First-principles data

rVV10 predicts that Pt2VS6 in C2/m, No. 12 has a lowest optical phonon at the zone centre (negative if imaginary) of -150.3 cm⁻¹. r²SCAN gives ZnMgO2 in P-3m1, No. 164 (at 20 GPa) a change in volume of -8.673 %.